Computed values

Calculations on an interstitial W atom (Wᵢ) in InAl₇N₈ (Cm, monoclinic) (alloy with an ordered atomic arrangement) with DFT-r2SCAN (remark: the spin is unsure; a lower state may be missing) yield a local magnetic moment on the W atom in charge state +2, within its PAW sphere of 1.41 μ_B and a local magnetic moment on the W atom in charge state +1, within its PAW sphere of 0.70 μ_B.